a-InGaZnO4, O atom (bonded to 1 In and 2 Ga; 3.02 Å from the defect) at an O vacancy (charge 0; the missing O was bonded to 2 In and 1 Ga; nearest metals In at 1.9 Å, In at 1.9 Å, Ga at 3.0 Å, In at 3.1 Å and Ga at 3.5 Å) / DFT (r2SCAN) (remark: not checked against measurements; a learned potential made the glass; with the core hole its sign may differ) / initial-state oxygen 1s core-electron binding energy minus its mean value in the film without defects: 0.47 eV / O 1s BE shift (initial state only, same atom, defective minus pristine): 0.29 eV